Calculated properties

compound  space group  method  bulk modulus [GPa]
Rb4NiO4  C2/m  MACE-MPA-0 (machine-learned potential)  24
TiAu3Zn3  R-3  DFT-PBEsol  131
Nb2Pt  I4/mcm, tetragonal  MACE-MPA-0 (machine-learned potential)  216
Ga3NPAs  Imm2  DFT-PBEsol  98
GaIn3Te4  R-3m, rhombohedral  PET-MAD-S 1.6 (machine-learned potential)  39
Ti6PdSb  Pm-3  DFT-PBEsol  138
Au2BaGaSi  P4/nmm, tetragonal  MACE-MPA-0 (machine-learned potential)  68
Nb2Rh9Zn  P4/mmm, tetragonal  DFT-HSE06  260
Bi12SnO20  I23  DFT-PBEsol  58
AgCo2Nb4  Cmmm, orthorhombic  DFT-HSE06  203
NbReS2Te2  Imm2  PET-MAD-S 1.6 (machine-learned potential)  53
Co2FeNi2  I4mm, tetragonal  DFT-PBEsol  222